| crystal | space group | functional | result |
|---|---|---|---|
| LaNbN2 | Pnma | r²SCAN | absolute value of eQV_zz/h at the niobium nucleus 36.4 MHz; highest NQR transition frequency for Nb 5.95 MHz |
| C₁₃H₁₃CuKN₂O₃S | #2 | r2SCAN+rVV10 | absolute value of eQV_zz/h at the copper nucleus 28.2 MHz; highest NQR transition frequency for Cu 15.5 MHz; principal component of the electric field gradient at the sulfur site 19.6 ×10²¹ V/m²; EFG asymmetry parameter η at the S site 0.04; absolute value of eQV_zz/h at the sulfur nucleus 32.9 MHz; highest NQR transition frequency for S 16.5 MHz |
| Au₂CuGa | #38 | r²SCAN | absolute value of eQV_zz/h at the gallium nucleus 14.7 MHz; highest NQR transition frequency for Ga 8.26 MHz |
| VMnFe₄ | #13 | r²SCAN | absolute value of eQV_zz/h at the manganese nucleus 6.72 MHz; highest NQR transition frequency for Mn 1.99 MHz |
| CaNiRh₂B | #123 | r²SCAN | absolute value of eQV_zz/h at the boron nucleus 0.181 MHz; highest NQR transition frequency for B 0.091 MHz |
| K₂MoBr₄F₂ | #69 | r2SCAN+U+rVV10 | absolute value of eQV_zz/h at the molybdenum nucleus 9.79 MHz; highest NQR transition frequency for Mo 2.93 MHz; principal component of the electric field gradient at the fluorine site -7.22 ×10²¹ V/m²; EFG asymmetry parameter η at the F site 0.60 |
| EuAl2Ge2 | P-3m1 | r²SCAN | absolute value of eQV_zz/h at the aluminum nucleus 0.158 MHz; highest NQR transition frequency for Al 0.047 MHz; principal component of the electric field gradient at the germanium site -0.62 ×10²¹ V/m²; EFG asymmetry parameter η at the Ge site 0.00; absolute value of eQV_zz/h at the germanium nucleus 2.96 MHz; highest NQR transition frequency for Ge 0.494 MHz |
| AlCrGeO6 | P42nm | r2SCAN+U | absolute value of eQV_zz/h at the chromium nucleus 29.5 MHz; highest NQR transition frequency for Cr 15.0 MHz; principal component of the electric field gradient at the germanium site -1.67 ×10²¹ V/m²; EFG asymmetry parameter η at the Ge site 0.36; absolute value of eQV_zz/h at the germanium nucleus 7.90 MHz; highest NQR transition frequency for Ge 1.30 MHz |